Calculated properties

1. gas-phase reaction GaEt3(PMe3) → GaEt3 + PMe3: a collision-limit estimate on PBE0-D3(BJ) (remark: not checked against measurements) log10 of an upper bound on the high-pressure rate constant in s⁻¹ (200 °C) 9.3, log10 of an upper bound on the high-pressure rate constant in s⁻¹ (300 °C) 11.0, log10 of an upper bound on the high-pressure rate constant in s⁻¹ (400 °C) 12.1
2. gas-phase reaction SiMe2F2 → SiMeF2 + Me: a collision-limit estimate on CCSD(T)//PBE0-D3(BJ) (remark: not checked against measurements) log10 of an upper bound on the high-pressure rate constant in s⁻¹ (200 °C) -26.3, log10 of an upper bound on the high-pressure rate constant in s⁻¹ (300 °C) -18.4, log10 of an upper bound on the high-pressure rate constant in s⁻¹ (400 °C) -12.9
3. gas-phase reaction SiF3(StBu) → SiF3 + StBu: a collision-limit estimate on ωB97M(2)//PBE0-D3(BJ) (remark: not checked against measurements) log10 of an upper bound on the high-pressure rate constant in s⁻¹ (200 °C) -24.4, log10 of an upper bound on the high-pressure rate constant in s⁻¹ (300 °C) -16.8, log10 of an upper bound on the high-pressure rate constant in s⁻¹ (400 °C) -11.4
4. gas-phase reaction TiCp2F2 → TiCp2F + F: a collision-limit estimate on ωB97M-V//PBE0-D3(BJ) (remark: not checked against measurements) log10 of an upper bound on the high-pressure rate constant in s⁻¹ (200 °C) -30.6, log10 of an upper bound on the high-pressure rate constant in s⁻¹ (300 °C) -22.1, log10 of an upper bound on the high-pressure rate constant in s⁻¹ (400 °C) -16.2